Calculated properties

## B2 CoGa [Pm-3m]
r2SCAN+rVV10 results
density of states within about 0.4 eV of the Fermi level: 0.533 states/eV per atom

## hexagonal EuAgAs [P6$_{3}$/mmc]
SCAN results
remark: doubtful
density of states within about 0.4 eV of the Fermi level: 0.748 states/eV per atom
spin polarisation near the Fermi level: 95.01 %

## tetragonal Ba$_{2}$IrO$_{4}$ [I4/mmm]
r2SCAN+D3(BJ)-ATM results
density of states within about 0.4 eV of the Fermi level: 0.424 states/eV per atom

## hexagonal Co$_{3}$Cu [P$\bar{6}$m2], Ni$_{\mathrm{Co}}$ defect (next to 12 Co), 16.7% Ni
vdW-DF-cx results
density of states within about 0.4 eV of the Fermi level: 1.035 states/eV per atom
spin polarisation near the Fermi level: -57.30 %
net spin moment of the cell: 8.43 μB
largest spin moment on one atom: 1.590 μB